Fe8SbAs3 [I4mm]
functional: PBEsol
computed bandgap: 0.00 eV

cubic ScAuSi [F-43m]
functional: M06
computed bandgap: 1.14 eV

tetragonal Y4N3 [I4/mmm]
functional: PBEsol
computed bandgap: 0.00 eV

monoclinic Li2PbGeS3Se [Cm]
functional: PET-MAD-S 1.6 (machine-learned potential)
lowest ω_opt(Γ) (< 0 if imaginary): -31.41 cm-1

monoclinic ordered Sn0.5Ge1.5C [Cm]
functional: HSE06
ΔH_f: 0.63 eV/atom

tetragonal BeCu2Cl4 [I-42m], under an applied pressure of 4 GPa
functional: HSE06
remark: doubtful: two programs disagree under PBEsol
lattice constant c: 9.734 angstrom

monoclinic ordered Cd0.25Hg0.25Zn0.5Te [Cm], uniaxially strained by +1% along [100]
functional: Stillinger-Weber (force field)
lowest ω_opt(Γ) (< 0 if imaginary): 47.47 cm-1

trigonal SrLaAg2Sn2 [P-3m1]
functional: r2SCAN
atomic volume: 27.8 Å3/atom

Ta2WGeSi5 [C2]
functional: rVV10
computed bandgap: 0.00 eV

trigonal LaRhPoO6 [P312]
functional: PET-MAD-S 1.6 (machine-learned potential)
incompressibility: 127 GPa

tetragonal AgNi2Co3 [P4/mmm]
functional: vdW-DF-cx
remark: doubtful: it includes the strain energy of another functional's geometry
ΔH_f: 0.20 eV/atom

rhombohedral LiMg3Zn6Al2 [R3m]
functional: PBEsol
incompressibility: 67 GPa